DFT results

Crystal	Case	Functional	Remark	Result
amorphous In-Zn-O with In:Zn = 1:1	In atom (bonded to 6 O; 3.34 Å from the defect) at interstitial H (charge -1; as a hydroxyl; nearest metals In at 2.5 Å, In at 2.5 Å, In at 2.7 Å, Zn at 2.8 Å and In at 2.9 Å)	DFT-r2SCAN	such values missed their lab check, which had only other elements; a learned potential made the glass; it may ionize in a larger cell; metals trap two of the electrons, and in HSE06 such forms are almost never as stable as charge +1	¹¹⁵In NMR quadrupolar coupling parameter C_Q 150 MHz; quadrupolar asymmetry parameter η_Q 0.70
amorphous In-Zn-O with In:Zn = 2:1	In atom (bonded to 6 O at 2.12 to 2.30 Å) (the higher in coupling of 2 such), defect-free quenched configuration #8	HSE06 on r2SCAN geometries	such values missed their lab check, which had only other elements; a learned potential made the glass	¹¹⁵In NMR quadrupolar coupling parameter C_Q 201 MHz